| compound | symmetry | functional | modulus of the U atomic spin moment with SO coupling [Bohr magnetons] |
|---|---|---|---|
| Fr2USe3 | Cmcm | r2SCAN+rVV10 | 1.78 |